Calculated properties

Crystal	Symmetry	System	Method	Substitution energy [eV]
LaPd4Zn8	C2/m	Ga substituting for Zn (14-fold site), 1 in 16	DFT (PBEsol)	-0.30